Simulation summary

Task: estimate the HSE06 hybrid DFT result for an O vacancy with extra F near the Si(001)/SiO2 interface, model 3 (0.3 Å into the Si from interface 1) (remark: one site in one model; shallow levels aren't counted).
Answer: stable charge state at the Si VBM 1 e and charge state of lowest formation energy at the Si conduction band minimum -1 e